Compound  Space group  Functional  Estimated depth of Ce³⁺'s 5d level below the conduction band [eV]
tetragonal ordered Sr<sub>0.5</sub>Ca<sub>0.5</sub>SiN<sub>2</sub>  I-4, tetragonal  PBEsol, at the ground state's structure  1.52